Calculated properties

Rb<sub>4</sub>TlNp<sub>3</sub>Se<sub>8</sub> (rubidium thallium neptunium selenide) in R-3m, Np-237 Moessbauer spectrometry by r²SCAN+rVV10 -> isomer shift against NpAl2 (Np) 11 mm/s
Gd<sub>6</sub>NpO<sub>12</sub> (gadolinium neptunium oxide) in R-3 by r²SCAN+U -> volume 14.6 Å³/atom
Y<sub>2</sub>InS (yttrium indium sulfide) in R3m by r²SCAN+rVV10 -> reflectance (450 nm) 48 %, reflectance (550 nm) 50 %, reflectance (633 nm) 51 %, reflectance (650 nm) 51 %
Na<sub>3</sub>TeO<sub>3</sub>F<sub>3</sub> in R3 by r²SCAN shifted to the HSE06 gap -> onset of direct absorption at 1 per μm 4.63 eV, computed onset above band gap 0.07 eV, onset of direct absorption at 10 per μm 5.42 eV, direct absorption at 589 nm 0.00 per μm, efficiency of an ideal solar cell 0.5 μm thick by direct absorption 0.0 %